Computed values

| crystal | space group | system | theory | remark | result |
|---|---|---|---|---|---|
| barium copper selenide BaCu3Se3 | Immm | (010) slab | DFT-r2SCAN | - | surface energy 0.35 J m-2 |
| magnesium vanadium oxide MgV4O10 | P-1 | - | DFT-HSE06 | the magnetic order is undecided | highest magnetic moment on any atom 0.73 μB; net magnetization 0.13 T; energy change from FM to the most stable non-FM ordering 0.0 meV per magnetic atom |
| thallium arsenide TlAs | C2/m | - | DFT-r2SCAN | - | net magnetic moment μ 0.00 Bohr magnetons per atom |
| beryllium indium gallium selenide BeInGaSe4 | I-4 | - | DFT-r2SCAN | - | net magnetic moment μ 0.00 Bohr magnetons per atom |